DFT results

ilmenite-type MgSnO₃(0001) surface, 14.1 Å slab by GGA-PBEsol -> ionization potential (IP) 6.15 eV